First-principles data

According to r2SCAN+rVV10, MeNH2 adsorbed on fluorinated monoclinic HfO2(-111), with 18.3 F per nm² (not dissociated, surface concentration 0.76E14 cm-2) (remark: the surface is metastable, as it has a lower form; a bond of the surface opens) has a shortest bond length between an N atom of the adsorbate and an Hf atom of the surface of 2.36 Å, a d_min(H···F) for N-H···F hydrogen bonds donated by the adsorbate of 1.99 Å, a largest C-N bond length change, adsorbed minus free molecule of 0.021 Å, a largest C-H bond length change, adsorbed minus free molecule of -0.010 Å and a largest N-H bond length change, adsorbed minus free molecule of 0.008 Å.